DFT results

Formula & Case & Theory & Remark & (0/-1) charge transition level above the VBM of 4H-SiC [eV] & E$_{C}$ − ε(0/-1) of 4H-SiC [eV] & E(0/-1) − E$_{V}$, with E$_{V}$ of amorphous SiO$_{2}$ [eV] & Trap level (0/-1) below E$_{C}$ of a-SiO$_{2}$ [eV] \\
\hline
interstitial O near the interface of SiO2 on the polar faces of 4H-SiC & 2.0 Å into the amorphous SiO2 from interface 2, the C face, (000-1), of 4H-SiC against SiO2, bonded to 1 O + 1 Si at charge 0, bonded to 2 Si at charge -2 & HSE06 hybrid DFT & one site in one model; its rebonding leaves an atom further out short of a bond; its depth differs with its charge; this method missed its lab check & 1.19 & 1.95 & 3.46 & 4.01 \\